First-principles data

HSE06 run on YLuInF7 in Amm2, no. 38, cell parameters taken from LuScInF7 finished: computed lowest direct band-gap energy E_dir = 5.333 eV
AM05 run on B3 beryllium selenide, +2.4% (111) biaxial strain finished: computed lowest direct band-gap energy E_dir = 3.854 eV [experiment: unstrained BeSe (zincblende, F-43m): smallest direct gap 5.5 eV (direct gap at zone centre)]
M06-HF run on ordered Al0.5Ga0.5N in R3m, no. 160, -1.6% (0001) biaxial strain finished: computed lowest direct band-gap energy E_dir = 10.67 eV
HSE06 run on Ga7AlAs7P in R3m finished: computed lowest direct band-gap energy E_dir = 1.585 eV
r²SCAN run on K4SiGeSb4 in I222, on the lattice of K4SiGeAs4 finished: computed lowest direct band-gap energy E_dir = 0.358 eV
r2SCAN0 run on In3NbO4 in Imm2, no. 44 finished: computed lowest direct band-gap energy E_dir = 3.472 eV
B1WC run on Mg3Zn3S5Se in P3m1, no. 156 finished: computed lowest direct band-gap energy E_dir = 2.928 eV
PBEsol run on SrPbHf2O6 in Imm2, no. 44, under uniaxial strain of +2% in the [001] direction finished: computed lowest direct band-gap energy E_dir = 3.524 eV
vdW-DF run on Ba3SrCa2S6 in Cm, no. 8 finished: computed lowest direct band-gap energy E_dir = 2.669 eV
PBE0 run on In2Ga5As7 in R3m, on the lattice of In2Ga5P7 finished: computed lowest direct band-gap energy E_dir = 1.993 eV
HSE06 run on ordered Mg0.5Cd0.5S0.5Se0.5 in Pmm2, no. 25, -0.8% (010) biaxial strain finished: computed lowest direct band-gap energy E_dir = 2.609 eV
r2SCAN-L run on ordered Al0.5Sc0.5N in C2/m, no. 12, +3% (100) biaxial strain finished: computed lowest direct band-gap energy E_dir = 1.537 eV
rev-vdW-DF2 run on YAgSe2 in P2/m, on the lattice of YAgS2 finished: computed lowest direct band-gap energy E_dir = 1.541 eV
r²SCAN run on lithium hydrogen selenide (LiHSe) in Ama2, no. 40 finished: computed lowest direct band-gap energy E_dir = 3.169 eV
HSE06 run on Ca3Sc2O6 in I4/mmm, on the lattice of Ca3Al2O6 finished: computed lowest direct band-gap energy E_dir = 4.580 eV
HSE06 run on NaLuRuH6 in F-43m, +6.75% shear strain between [110] and [001] finished: computed lowest direct band-gap energy E_dir = 4.050 eV
M06-SX run on CaZrN2 in R-3m, no. 166, external pressure of 12 GPa finished: computed lowest direct band-gap energy E_dir = 2.306 eV
HSE12 run on Ge2Sn4Se5Te in P3m1, no. 156 finished: computed lowest direct band-gap energy E_dir = 0.616 eV
HSEsol run on ordered K0.5Na0.5MgSi2O5F in C2/m, no. 12, uniaxially strained by -4.5% along [100], zero transverse strain finished: computed lowest direct band-gap energy E_dir = 7.308 eV
PBEsol0 run on Sr4SnSe5 in R-3m finished: computed lowest direct band-gap energy E_dir = 2.705 eV, arithmetic mean of the Voigt and Reuss shear moduli = 30.22 GPa, Hill-averaged Young's modulus = 75.23 GPa, C11 = 86.32 GPa, C12 = 24.95 GPa, C13 = 35.17 GPa
HSE06 run on Be2CuScTe4 in I-42m, no. 121 finished: computed lowest direct band-gap energy E_dir = 2.283 eV
SG4 run on Ca6Sn2O in Fm-3m, no. 225 (remark: doubtful: the gap is so narrow that the bands may be crossed or inverted) finished: computed lowest direct band-gap energy E_dir = 0.264 eV
PBEsol run on CsPbCO3F in P-6m2, no. 187, +1% (0001) biaxial strain finished: computed lowest direct band-gap energy E_dir = 3.761 eV
evGW@r2SCAN run on ordered In0.25Ga0.25Al0.5N in C2/m, no. 12, external pressure of 5 GPa finished: computed lowest direct band-gap energy E_dir = 3.909 eV
GW (G0W0 from PBEsol) run on thallium hexafluoroantimonate (TlSbF6) in R-3m, no. 166 finished: computed lowest direct band-gap energy E_dir = 8.185 eV
HSE06 run on trigonal magnesium antimonide, under uniaxial strain of +0.5% in the [0001] direction finished: computed lowest direct band-gap energy E_dir = 1.756 eV
HSE06 run on Al7As2Sb5 in R3m, no. 160, uniaxially strained by +2% along [11-20], zero transverse strain finished: computed lowest direct band-gap energy E_dir = 0.971 eV, elastic strain energy = 3.737 meV per atom, σ (uniaxial, tension positive) = 2.145 GPa
HSE06 run on Sr2HfSe4 in Pbam, no. 55, cell parameters taken from Sr2HfS4 finished: computed lowest direct band-gap energy E_dir = 1.558 eV
PBEsol run on SrTiP2O8 in C2/m, no. 12 finished: computed lowest direct band-gap energy E_dir = 2.658 eV
SCAN0 run on yttrium oxyorthogermanate (Y2GeO5) in Cmc21, no. 36 finished: computed lowest direct band-gap energy E_dir = 4.923 eV
rSCAN run on CsRb2At3 in P-3m1, no. 164, +1% (0001) biaxial strain finished: computed lowest direct band-gap energy E_dir = 3.448 eV
GW (G0W0 from r2SCAN) run on SnSi2 in I-4m2, no. 119, +1% (001) biaxial strain finished: computed lowest direct band-gap energy E_dir = 0.780 eV